Simulation summary

BaSrAg4Sn2S4Se4 (P2, No. 3) was studied in GGA-PBEsol, where its ΔH_mix relative to BaAg2SnS2Se2 (C2) and SrAg2SnS2Se2 (C2) equals -0.707 meV/atom.